First-principles data

At the the study of doping limits (r2SCAN, against HSE06's band edges) level, Ga$_8$SbAs$_7$ (F-43m, cubic) shows an upper limit of the Fermi level under n-type doping, measured down from the CBM of -0.55 eV, a p-type doping limit relative to the valence band maximum of -0.77 eV and a lesser of the p-type doping limit above E$_V$ and the n-type doping limit below E$_C$ of -0.77 eV.
According to HSE06, AlSi$_2$P (I-42d, tetragonal) has a theoretical energy gap of 1.19 eV.
At the r2SCAN level, a (110)-oriented C1b MnAuSn surface shows an E$_{surf}$ of 1.05 J/m².
At the vdW-DF-cx level, HfTa$_2$Te$_6$ (P-31m, trigonal) shows a volume of 26.7 A^3/atom.
At the r2SCAN+rVV10 level, TlYSe$_2$ (R-3m, rhombohedral) shows a volume of 28.6 A^3/atom.
At the r2SCAN+rVV10 level, Sb$_2$SiTe$_4$ (R3m, rhombohedral) shows a bulk modulus of 33 GPa.
According to r2SCAN, interstitial Mg in ScZrN (P-6m2) has an interstitial magnesium binding energy of -2.19 eV, a single-Mg insertion potential of -1.10 V, a V(host + one Mg atom) − V(host) of 16.3 Å³ and a change in total magnetic moment of the cell on adding one Mg atom of 1.48 Bohr magnetons.
According to r2SCAN, HgZn$_{15}$Si$_8$O$_{40}$ (P1, triclinic) has a formation energy of -1.82 eV/atom.
At the r2SCAN+rVV10 level, zinc-blende ZnPo shows a density ρ of 7.33 g/cm³, an energy relative to competing phases of -260 meV/atom and an energy of cohesion of 2.34 eV/atom. Measurements on ZnPo (F-43m) find a density of 7.2 g/cm³ (sphalerite).
At the a hydrogen-like model (on r2SCAN+rVV10's band mass) level, an As substitutional on Te (As_Te) in HgBeTe2 (I-42d) (remark: a hydrogen-like estimate) shows an energy of the defect's acceptor level (E$_{VBM}$ = 0) of 0.02 eV and a deepest defect level measured from the nearest band edge of 0.02 eV.
According to HSE06+D3, RbAg$_3$Te$_2$ (C2/m, monoclinic) has a theoretical energy gap of 1.00 eV.
According to a hydrogen-like model (on r2SCAN's band mass), a Mo$_{\mathrm{Y}}$ center in Y$_5$ScN$_6$ (C2/m, monoclinic) (remark: a hydrogen-like estimate) has a donor level below the CBM (HSE06) of 0.00 eV and a HSE06-calculated depth ΔE of the deepest defect level from the closer of E$_c$ and E$_v$ of 0.01 eV.
At the r2SCAN level, Hf$_2$Ni$_3$Si (R-3m, rhombohedral) shows a formation energy of -0.63 eV/atom.
According to r2SCAN, LaB$_{12}$ (Fm-3m, cubic) has an energy relative to competing phases of 149 meV/atom and a density of states at the Fermi level of 0.08 per eV per atom.
According to r2SCAN, Sc$_4$Pt$_3$Ga (R3m, rhombohedral) has a bulk modulus of 127 GPa.
At the G0W0@r2SCAN level, Cs$_2$(SH)I (P2$_1$/m, monoclinic) shows a one-shot GW band gap of 5.97 eV.